DFT results

With MS2, we obtain for monoclinic SrScAgTe<sub>3</sub>(100) surface in P2<sub>1</sub>/m, #11 (16.2 Å film) an electron affinity of 4.53 eV.
Calculations on a neutral Y vacancy (14-fold site) in tetragonal Y<sub>3</sub>NbRu<sub>4</sub> in P4/mmm, #123 (32-atom cell) with r2SCAN yield a near-Fermi-level density of states (DOS, window half-width ≈ 0.4 eV) of 0.630 states/eV per atom.